gaseous Ru(dmbd)(CO)⁺, doublet, cation of: carbonyl(2,3-dimethylbutadiene)ruthenium; ωB97X-D3(BJ); zero-point energy: 4.177 eV
gaseous Al(O2CH)2, name: bis(formato)aluminium; ωB97X-D3(BJ); zero-point energy: 1.340 eV
gaseous SeBr2⁻, doublet, anion of: selenium dibromide; ωB97X-D3(BJ); zero-point energy: 0.025 eV
gaseous IrCp(CO)(NH3), name: ammine(carbonyl)(cyclopentadienyl)iridium; ωB97X-D3(BJ); zero-point energy: 3.606 eV
gaseous GaCl2(OCH2CF3), name: dichloro(2,2,2-trifluoroethoxo)gallium; ωB97X-D3(BJ); zero-point energy: 1.379 eV
gaseous Nb(NH2)2, name: diamidoniobium; ωB97X-D3(BJ); zero-point energy: 1.313 eV; lowest harmonic wavenumber: 134 cm-1; highest harmonic wavenumber: 3652 cm-1
gaseous AlF2⁺, singlet, cation of: aluminium difluoride; ωB97X-D3(BJ); zero-point energy: 0.143 eV
gaseous Ga(iPr)2, name: diisopropylgallium; ωB97X-D3(BJ); zero-point energy: 5.064 eV